First-principles data

PBEsol predicts that SnGeSi (P-3m1) (+4.5% biaxial strain in the (0001) plane, other dimensions held) has a density of states within about 0.2 eV of the Fermi energy of 0.069 states/eV per atom, a strain energy per atom of 43.27 meV per atom and an average of the two in-plane principal stresses (tension taken as positive) of 5.569 GPa.
HSE06 gives NbTa2Mo3 (Amm2) (on the lattice of NbW2Mo3) a density of states within about 0.2 eV of the Fermi energy of 0.538 states/eV per atom.
r²SCAN+rVV10 predicts that YInSc2Te2 (P4mm) (+1.6% biaxial strain in the (001) plane, other dimensions held) has a density of states within about 0.2 eV of the Fermi energy of 0.898 states/eV per atom.
LAK predicts that HfNb2Mo (P4/mmm) (+3% shear strain between [001] and [100]) has a density of states within about 0.2 eV of the Fermi energy of 1.118 states/eV per atom and a Fermi velocity averaged over the Fermi surface of 4.339 10⁵ m/s.
HSE06 predicts that Pt8NiPd (P4/m) has a density of states within about 0.2 eV of the Fermi energy of 0.494 states/eV per atom, a degree of spin polarisation around EF of -40.12 % and a maximum site-projected spin moment of 1.475 μ_B.
SCAN predicts that FePtNi (I4mm) has a density of states within about 0.2 eV of the Fermi energy of 0.699 states/eV per atom, a Fermi velocity averaged over the Fermi surface of 4.541 10⁵ m/s, a degree of spin polarisation around EF of -55.05 % and a maximum site-projected spin moment of 3.165 μ_B.
PBEsol gives Mo3Pb (Pm-3n) a density of states within about 0.2 eV of the Fermi energy of 0.644 states/eV per atom, a Voigt–Reuss–Hill shear modulus of 91.22 GPa, a Young's modulus (Voigt–Reuss–Hill average) of 240.8 GPa, a c11 of 381.8 GPa, a c12 of 143.2 GPa and a c44 of 76.15 GPa.
PBEsol gives B1 ScN (-3% biaxial strain in the (110) plane) a density of states within about 0.2 eV of the Fermi energy of 0.037 states/eV per atom, a strain energy per atom of 32.61 meV per atom and an average of the two in-plane principal stresses (tension taken as positive) of -16.33 GPa.
r2SCAN gives CaLaCuGa (F-43m) a density of states within about 0.2 eV of the Fermi energy of 0.638 states/eV per atom, a Fermi velocity averaged over the Fermi surface of 4.562 10⁵ m/s, a Drude ħω_p (rms average over x, y and z) of 4.395 eV and an orientationally averaged ρλ figure of merit of 13.77 10⁻¹⁶ Ω m².
r2SCAN gives HfPd3 (Pm-3m) a density of states within about 0.2 eV of the Fermi energy of 0.196 states/eV per atom, a Fermi velocity averaged over the Fermi surface of 3.524 10⁵ m/s, a Drude ħω_p (rms average over x, y and z) of 2.595 eV and an orientationally averaged ρλ figure of merit of 50.47 10⁻¹⁶ Ω m².
WC gives ZrMoN (P4/nmm) (+1% uniaxial strain along [110]) a density of states within about 0.2 eV of the Fermi energy of 0.430 states/eV per atom.
LDA gives α-Sn (Fd-3m) (-1.2% biaxial strain in the (001) plane) a density of states within about 0.2 eV of the Fermi energy of 0.062 states/eV per atom, a strain energy per atom of 1.991 meV per atom and an average of the two in-plane principal stresses (tension taken as positive) of -0.798 GPa.
HSE06 gives AuZn4 (I4/mmm) a density of states within about 0.2 eV of the Fermi energy of 0.205 states/eV per atom.
r²SCAN+D3(BJ) predicts that ZrPtS4 (Cm) has a density of states within about 0.2 eV of the Fermi energy of 0.290 states/eV per atom.
PBEsol predicts that CaMgAu2 (P4/mmm) has a density of states within about 0.2 eV of the Fermi energy of 0.401 states/eV per atom, a Fermi velocity averaged over the Fermi surface of 8.267 10⁵ m/s, a Voigt–Reuss–Hill shear modulus of 27.74 GPa, a Young's modulus (Voigt–Reuss–Hill average) of 73.61 GPa, a c11 of 87.62 GPa and a c12 of 61.29 GPa.
LDA predicts that W3Mo3Al2 (Pmm2) has a density of states within about 0.2 eV of the Fermi energy of 0.448 states/eV per atom.
LDA gives YCoGa2 (Cmcm) a density of states within about 0.2 eV of the Fermi energy of 0.818 states/eV per atom.
LDA predicts that Nb2Ag (P4/nmm) has a density of states within about 0.2 eV of the Fermi energy of 0.834 states/eV per atom.
r2SCAN gives Ga2AlAsSb2 (P3m1) a density of states within about 0.2 eV of the Fermi energy of 0.020 states/eV per atom.
optB88-vdW gives ZrTi2Se6 (R-3) (+4.5% biaxial strain in the (0001) plane) a density of states within about 0.2 eV of the Fermi energy of 0.374 states/eV per atom, a strain energy per atom of 33.59 meV per atom and an average of the two in-plane principal stresses (tension taken as positive) of 4.825 GPa.
mBEEF gives RuO2 (P42/mnm) (-1.5% biaxial strain in the (001) plane) a density of states within about 0.2 eV of the Fermi energy of 0.458 states/eV per atom, a strain energy per atom of 7.019 meV per atom and an average of the two in-plane principal stresses (tension taken as positive) of -6.992 GPa.
LDA gives SrGa2 (I41/amd) a density of states within about 0.2 eV of the Fermi energy of 0.603 states/eV per atom.
SCAN predicts that NiCuGa2 (I-4m2) has a density of states within about 0.2 eV of the Fermi energy of 0.324 states/eV per atom and a Fermi velocity averaged over the Fermi surface of 7.106 10⁵ m/s.
r²SCAN+SOC gives isoferroplatinum (FePt3) (-1.6% biaxial strain in the (001) plane) (remark: not the ground state) a density of states within about 0.2 eV of the Fermi energy of 0.743 states/eV per atom, a maximum site-projected spin moment of 3.483 μ_B and a maximum absolute m_orb over all atomic sites of 0.075 μ_B. As measured, unstrained FePt3 (Cu3Au type, Pm-3m) has an ordered moment of 3.3 μB (for Fe, atomically ordered, neutron diffraction).
v2-sregTM gives InGa2AsSb2 (P3m1) (-3.6% biaxial strain in the (0001) plane, other dimensions held) a density of states within about 0.2 eV of the Fermi energy of 0.064 states/eV per atom.
PBEsol+SOC predicts that CuSi2 (Fm-3m) has a density of states within about 0.2 eV of the Fermi energy of 0.357 states/eV per atom.
vdW-DF-cx predicts that SrAu2Zn (R-3m) has a density of states within about 0.2 eV of the Fermi energy of 0.378 states/eV per atom and a Fermi velocity averaged over the Fermi surface of 8.298 10⁵ m/s.
PBEsol gives Lu2MnCo2 (Immm) (on the lattice of Y2MnCo2) a density of states within about 0.2 eV of the Fermi energy of 1.103 states/eV per atom, a degree of spin polarisation around EF of -15.14 % and a maximum site-projected spin moment of 2.585 μ_B.
r²SCAN+SOC gives TaTiC (Cm) (on the lattice of TaVC) a density of states within about 0.2 eV of the Fermi energy of 0.642 states/eV per atom.
LDA predicts that HfPdAgCd (F-43m) has a density of states within about 0.2 eV of the Fermi energy of 0.658 states/eV per atom and a Fermi velocity averaged over the Fermi surface of 4.628 10⁵ m/s.
PBEsol predicts that Sc6Al2CO (Fm-3m) has a density of states within about 0.2 eV of the Fermi energy of 0.482 states/eV per atom, a Voigt–Reuss–Hill shear modulus of 84.10 GPa, a Young's modulus (Voigt–Reuss–Hill average) of 200.2 GPa, a c11 of 225.3 GPa, a c12 of 48.95 GPa and a c44 of 81.48 GPa.
LDA gives Ru3Ga (I4/mmm) (on the lattice of Mn3Ga) a density of states within about 0.2 eV of the Fermi energy of 1.094 states/eV per atom and a Fermi velocity averaged over the Fermi surface of 3.652 10⁵ m/s.